DFT (r2SCAN) gives La₃Pt₄Sn₄ (#71) an intensity reflection coefficient at 450 nm of 36 %, an intensity reflection coefficient at 550 nm of 39 %, an intensity reflection coefficient at 633 nm of 41 % and an intensity reflection coefficient at 650 nm of 43 %.
r²SCAN+U gives Ag2GaCrF8 (Cmmm) an enthalpy of formation of -2.34 eV atom⁻¹.
DFT (r2SCAN) predicts that CaScNpO₆ (#163) has a magnitude of e²qQ/h at the Sc site of 13.7 MHz, a highest pure quadrupole resonance frequency of scandium of 2.93 MHz, a Np-site Vzz of 33.4 ×10²¹ V/m², an asymmetry parameter η of the Np EFG tensor of 0.00, an O-site Vzz of 3.01 ×10²¹ V/m² and an asymmetry parameter η of the O EFG tensor of 0.14.
DFT (r2SCAN) predicts that La₂Ag₁₅In₂ (#166) has a mean Bader charge on lanthanum atoms of 1.61 e, a mean Bader charge on silver atoms of -0.24 e and a mean Bader charge on indium atoms of 0.17 e.
DFT (r2SCAN) gives Y₂PdPt₄Si₃ (#115) an Y-site Vzz of 4.10 ×10²¹ V/m², an asymmetry parameter η of the Y EFG tensor of 0.05, a Pd-site Vzz of 1.19 ×10²¹ V/m², an asymmetry parameter η of the Pd EFG tensor of 0.00, a magnitude of e²qQ/h at the Pd site of 18.9 MHz and a highest pure quadrupole resonance frequency of palladium of 5.68 MHz.
r²SCAN+rVV10 predicts that Au₄I₃Cl (#35) has a NN Au–Cl separation of 2.37 Å and a NN Au–I separation of 2.60 Å.
DFT (r2SCAN) gives ZrRhGa5 (P4/mmm) a mean Bader charge on zirconium atoms of 1.35 e, a mean Bader charge on rhodium atoms of -1.05 e and a mean Bader charge on gallium atoms of -0.06 e.
r²SCAN+rVV10 predicts that WTe2 (R3m) has a conduction-band density-of-states effective mass of 2.3 m_e, an electron effective density of states (Nc) at 300 K of 8.5e+19 cm^-3, an energy separation to the next conduction band of 0.79 eV, a mh* of 1.1 m_e, a m*_DOS,h of 1.4 m_e and an effective density of states in the valence band at 300 K of 4e+19 cm^-3.
DFT (r2SCAN) gives Mg₃AgAu₅ (#193) a ħω_p of 6.64 eV, an RMS Fermi velocity of 10.2 ×10⁵ m/s, a ρ0λ product of 12.1 ×10⁻¹⁶ Ω m², a lowest free-carrier plasma energy of 6.50 eV, a largest principal value of ωp of 6.71 eV and a ρλ product along the best axis of 11.7 ×10⁻¹⁶ Ω m².
r²SCAN+rVV10 gives Rb₃Bi₂NpS₆ (#12) a Np-site μ_spin magnitude (incl. SOC) of 3.51 μ_B.
DFT (r2SCAN) predicts that Ti₈In₄BN₃ (#164) has an enthalpy of formation of -1.02 eV atom⁻¹.
DFT (r2SCAN) gives NiPd3Ga4 (R3) a ħω_p of 4.13 eV, an RMS Fermi velocity of 5.72 ×10⁵ m/s, a ρ0λ product of 17.2 ×10⁻¹⁶ Ω m², a lowest free-carrier plasma energy of 4.06 eV, a largest principal value of ωp of 4.27 eV and a ρλ product along the best axis of 16.4 ×10⁻¹⁶ Ω m².
GW (G0W0 from r²SCAN) gives ZnNiO₂ (#166) a calculated energy gap of 2.95 eV.
hybrid DFT (HSE06) predicts that Zn₃CoAl₈O₁₆ (#115) has a max. abs. magnetic moment per Co atom (within atomic spheres) of 2.51 μ_B.
DFT (r2SCAN) predicts that NaSrRuO₄ (#107) has an enthalpy of formation of -1.91 eV atom⁻¹.
DFT (r2SCAN) gives Ca₂Ni₂Si (#71) a 3d-projected electron count per Ni site in the occupied bands of 9.0, a DOS-weighted average of E − EF over occupied Ni 3d states of -1.81 eV, a 3p-projected electron count per Si site in the occupied bands of 3.6 and a DOS-weighted average of E − EF over occupied Si 3p states of -3.13 eV.
DFT (r2SCAN) predicts that FeNi₂Zn (#65) has an enthalpy of formation of -0.13 eV atom⁻¹.
DFT (r2SCAN) predicts that Sc3Pd2Zn9 (Immm) has a ħω_p of 3.76 eV, an RMS Fermi velocity of 4.06 ×10⁵ m/s, a ρ0λ product of 15.4 ×10⁻¹⁶ Ω m², a lowest free-carrier plasma energy of 3.12 eV, a largest principal value of ωp of 4.52 eV and a ρλ product along the best axis of 11.5 ×10⁻¹⁶ Ω m².
hybrid DFT (HSE06) gives LaAuSi (#187) a calculated energy gap of 0.00 eV.
r²SCAN+rVV10 gives Tl₂PuTe₂O₈ (#2) a Pu-site μ_spin magnitude (incl. SOC) of 1.55 μ_B.
DFT (r2SCAN) predicts that Ti₂Mo (#12) has an enthalpy of formation of -0.04 eV atom⁻¹.
r²SCAN+rVV10 predicts that La₄RhSe₃ (#65) has a NN La–Rh separation of 2.86 Å and a NN La–Se separation of 3.01 Å.
r²SCAN+rVV10 predicts that Cs₂HgTeBr₆ (#225) has a DOS at EF with SOC of 0.03 per eV per atom.
DFT (r2SCAN) predicts that SrMg₃In (#11) has an imaginary part of the interband dielectric function at 3 eV of 8.3 and an imaginary part of the interband dielectric function at 5 eV of 2.1.